amorphous In-Ga-Zn oxide (In:Ga:Zn = 2:1:1), In atom (bonded to 4 O; to 5 O without the defect; 2.65 Å from the defect) at an O vacancy holding two H (charge 0; as two H on metals; the missing O was bonded to 4 In; nearest metals In at 1.9 Å, In at 2.4 Å, In at 2.6 Å, In at 3.5 Å and In at 3.6 Å) / r2SCAN (remark: such values missed their lab check, which had only other elements; a learned potential made the glass; includes a lasting rearrangement of the glass) / ¹¹⁵In quadrupolar coupling constant C_Q -226 MHz / EFG tensor asymmetry 0.25